Computed values

Zr8CO3 (C2/m), neutral vacancy on the zirconium sublattice (site 3 of 3), 36-atom simulation cell, with respect to the elemental phases
functional: HSE06
remark: doubtful: it includes the strain energy of another functional's geometry
E_form: 4.00 eV

Cu2HgI4 (P-42m), neutral Hg-on-I antisite, 28-atom cell, from the pure elements
functional: HSE06
remark: doubtful: it includes the strain energy of another functional's geometry
E_form: 1.87 eV

Mg2Cd2HgTe5 (C2), neutral vacancy on the magnesium sublattice, 30-atom simulation cell, with respect to the elemental phases
functional: PBEsol
E_form: 3.45 eV

Mg2GdNi9 (R-3m), neutral vacancy on the magnesium sublattice, 36-atom simulation cell, with respect to the elemental phases
functional: SevenNet-0 (machine-learned potential)
E_form: 2.20 eV

SrMgZn (P31m), neutral Mg interstitial, 27-atom cell, from the pure elements
functional: r2SCAN
E_form: 1.43 eV

LaAu2AgAl2 (P-3m1), neutral carbon interstitial, 24-atom simulation cell, with respect to the elemental phases
functional: BEEF-vdW
remark: doubtful: it includes the strain energy of another functional's geometry
E_form: 1.45 eV

Sc3AuO (I4/mcm), neutral vacancy on the oxygen sublattice, 30-atom simulation cell, with respect to the elemental phases
functional: r2SCAN
E_form: 7.09 eV

MgZrCo4 (F-43m), neutral Zr-on-Co antisite, 24-atom cell, from the pure elements
functional: HSE06
remark: doubtful: it includes the strain energy of another functional's geometry
E_form: 1.51 eV